We ran DFT-r2SCAN on Li2LuSiN3 (space group C2/m, monoclinic) and found that its formation energy is -1.2 eV per atom.